Computed values

| Crystal | Case | Theory | Distance between the Cu-Cu neighbours that the load stretches most (at the highest stress) [Å] | Radius of the largest void, to the nearest nucleus (at the highest stress) [Å] | Largest lateral slip between neighbouring atoms (at the highest stress) [Å] |
|---|---|---|---|---|---|
| Σ5 (310)[001] symmetric tilt grain boundary in fcc Cu | pulled along its normal at 0 K with the lateral lattice held, 40-site bicrystal 3.6 Å across at its narrowest with boundaries 12 Å apart, 450 eV cutoff, strain counted from the clean bicrystal's length | DFT-r2SCAN | 4.15 | 2.2 | 0.2 |